According to r2SCAN+rVV10, a Ru atom (in C14H17Ru; bonded to 6 C, and to 3 Ir of the surface) of reacted Ru(EtCp)2 (split into C14H17Ru (on Ir) and H (on Ir)) on uncovered (111) face of iridium (adsorbed at a surface density of 0.98 × 10¹⁴ per cm²) (remark: other products may be lower) has a shortest Ru-C bond distance of 2.00 Å, a distance from Ru to its farthest bonded C neighbor of 2.25 Å, a minimum Ru–Ir bond distance to the substrate of 2.51 Å, a distance from Ru to the farthest surface Ir atom bonded to it of 3.24 Å and a height z (z = 0 at the top heavy atom of the adsorbate-free surface) of 2.1 Å.
At the r2SCAN+rVV10 level, a Ru atom (bonded to 10 C) of intact adsorbed (benzene)(1,3-cyclohexadiene)ruthenium on Ru(0001) slab with an ordered (2×2) overlayer of O adatoms in threefold hcp positions (¼ monolayer) (adsorbed at a surface density of 0.99 × 10¹⁴ per cm²) shows a shortest Ru-C bond distance of 2.11 Å, a distance from Ru to its farthest bonded C neighbor of 2.25 Å and a height z (z = 0 at the top heavy atom of the adsorbate-free surface) of 3.1 Å.
At the r2SCAN+rVV10 level, a Ru atom (in C8H10O2Ru; bonded to 6 C, and to 2 Mo of the surface) of reacted tricarbonyl(2,3-dimethylbutadiene)ruthenium (split into C8H10O2Ru (on Mo) and CO (on Mo)) on uncovered (110) face of molybdenum (adsorbed at a surface density of 0.89 × 10¹⁴ per cm²) (remark: other products may be lower) shows a shortest Ru-C bond distance of 2.06 Å, a distance from Ru to its farthest bonded C neighbor of 2.25 Å, a minimum Ru–Mo bond distance to the substrate of 2.53 Å, a distance from Ru to the farthest surface Mo atom bonded to it of 2.75 Å and a height z (z = 0 at the top heavy atom of the adsorbate-free surface) of 2.1 Å.
At the r2SCAN+rVV10 level, a Ru atom (in a molecule with no bond to the surface; bonded to 10 C) of intact adsorbed (2,4-dimethylpentadienyl)(ethylcyclopentadienyl)ruthenium on amorphous SiO2 with 4.1 OH per nm² (coverage 0.69 per nm²) (remark: one small patch, and a learned potential made the glass; the surface is metastable, as it has a lower form) shows a shortest Ru-C bond distance of 2.17 Å, a distance from Ru to its farthest bonded C neighbor of 2.24 Å and a height z (z = 0 at the top heavy atom of the adsorbate-free surface) of 1.4 Å.
According to r2SCAN+rVV10, a Ru atom (in C8H10O2Ru; bonded to 6 C, and to O of the surface) of the adsorbed product of the step Ru(dmbd)(CO)3 → Ru(dmbd)(CO)2* + CO (dmbd = 2,3-dimethylbutadiene) on hydroxylated α-Al2O3(0001), with 15.3 bridging OH per nm² (coverage 0.73 per nm²) (remark: the product may have lower forms) has a shortest Ru-C bond distance of 1.88 Å, a distance from Ru to its farthest bonded C neighbor of 2.24 Å, a distance from adsorbate Ru to the bonded surface O atom of 2.33 Å and a height z (z = 0 at the top heavy atom of the adsorbate-free surface) of 2.4 Å.